Calculated properties

| formula | case | functional | remark | result |
|---|---|---|---|---|
| Cu2O(100) with a bridging OH density of 5.6 nm⁻², as a model of the native oxide on Cu | reaction [C2H3O2]* + Hf(NMe2)4 → NMe2* + [C2H3O2]Hf(NMe2)3* (Hf(NMe2)4 = tetrakis(dimethylamido)hafnium) at a full inhibitor layer of acetic acid (bound by AcOH + OH* → C2H3O2* + H2O; 5.6 per nm²), 1.43 nm² slab cell, gas phase at 10 Pa | transition-state theory on HSE06-D3(BJ)//r2SCAN+rVV10 | not checked against measurements; an unconfirmed saddle; in the adsorbed product the ligand only bridges to the surface; with estimated vibrations | log10 of the reverse rate constant in s⁻¹ (250 °C) 3.8 |
| a-Si3N4 (4.3 NH2/nm², 4.3 NH/nm²) after the reaction N-H* + MoO2Br2 → N-MoO2Br* + HBr | reaction MoO2Br* + H2 → MoHO2* + HBr, 1.16 nm² slab cell, gas phase at 10 Pa | transition-state theory on ωB97M-V//r2SCAN+rVV10 | not checked against measurements; its edge-sharing tetrahedra may be unusually reactive; one patch of a glass that a learned potential made; the adsorbed by-product has given its proton to another atom; the precursor's own reaction is doubtful; the slab has a lower form | log10 of the reverse rate constant in s⁻¹ (250 °C) 6.4; Arrhenius activation energy of desorption of the gaseous product (250 °C) 0.67 eV; log10 of the rate constant of desorption of the gaseous product in s⁻¹ (250 °C) 9.1 |
| W (110), bare | reaction [C4H9O3P]H* + MoO2Cl2 → [C4H9O3P]MoOCl2(OH)* at a full inhibitor layer of butylphosphonic acid (bound by BuPO3H2 → PC4H10O3* + ½ H2; 5.4 per nm²), less one molecule per cell,, 1.48 nm² slab cell, gas phase at 10 Pa | transition-state theory on optB88-vdW//r2SCAN+rVV10 | not checked against measurements; from a constrained structure, not a true saddle; its electronic state is in doubt; other bonds change too; the reference layer relaxed to a lower form; the top may be a constrained point on the way into the layer; with estimated vibrations | log10 of the reverse rate constant in s⁻¹ (400 °C) 2.1 |
| Mo (110), bare | reaction RuCp2 → C10H9Ru* + H* (by C-H scission; RuCp2 = bis(cyclopentadienyl)ruthenium), 1.12 nm² slab cell, gas phase at 10 Pa | transition-state theory on rev-vdW-DF2//r2SCAN+rVV10 | this method missed its lab check on sticking probabilities; crowded by its periodic images | log10 of the reverse rate constant in s⁻¹ (250 °C) 4.5; log10 of the reaction probability per collision (250 °C) 0.0 |
| amorphous Al2O3 surface bearing 7.2 OH groups per nm² | reaction acetone → acetone* (bound by its C and its O), 1.11 nm² slab cell, gas phase at 10 Pa | transition-state theory on optB88-vdW//r2SCAN+rVV10 | r2SCAN+rVV10 missed its lab check on sticking probabilities; a lower path may exist; one patch of a glass that a learned potential made; the slab has a lower form | log10 of the reverse rate constant in s⁻¹ (250 °C) 6.8 |
| amorphous SiO2 surface bearing 4.1 OH groups per nm² | reaction O-H* + Hf(MeCp)2Me(OMe) → O-Hf(MeCp)2Me* + MeOH (Hf(MeCp)2Me(OMe) = methoxo(methyl)bis(methylcyclopentadienyl)hafnium) at a full inhibitor layer of (dimethylamino)trimethylsilane (bound by SiMe3(NMe2) + H* → SiC3H9* + C2H7N; 2.8 per nm²), 1.45 nm² slab cell, gas phase at 10 Pa | transition-state theory on rev-vdW-DF2//r2SCAN+rVV10 | not checked against measurements; a higher saddle may lie on the way; a spectator ligand has slipped on or left its metal; one patch of a glass that a learned potential made; the slab has a lower form; with estimated vibrations | log10 of the reverse rate constant in s⁻¹ (250 °C) 11.7 |
| bare Co(0001) | reaction CoCp2 → C10H9Co* + H* (by C-H scission; CoCp2 = bis(cyclopentadienyl)cobalt) at a full inhibitor layer of (dimethylamino)trimethylsilane (bound by SiMe3(NMe2) → SiC5H14N* + ½ H2; 2.0 per nm²), 1.47 nm² cell, gas at 10 Pa | transition-state theory on r2SCAN+rVV10 | not checked against measurements; its electronic state is in doubt; the inhibitors move aside, over an unknown barrier; with estimated vibrations | log10 of the reverse rate constant in s⁻¹ (250 °C) 5.0 |
| H/O/TiN(111) with a full O layer on the next-layer N sites and an H:O ratio of 1:3, H sitting on O | reaction O-H* + MoCl5 → O-MoCl4* + HCl at a full inhibitor layer of trimethoxy(propyl)silane (bound by Si(nPr)(OMe)3 + H* → SiC5H13O2* + CH4O; 1.8 per nm²), less one molecule per cell,, 1.62 nm² slab cell, gas phase at 10 Pa | transition-state theory on optB88-vdW//r2SCAN+rVV10 | not checked against measurements; each molecule is taken to wait as the bound ion; with estimated vibrations | log10 of the reverse rate constant in s⁻¹ (400 °C) 12.6; Arrhenius activation energy of desorption of the gaseous product (400 °C) 0.66 eV; log10 of the rate constant of desorption of the gaseous product in s⁻¹ (400 °C) 9.7; log10 of the reaction probability per collision (400 °C) 0.0 |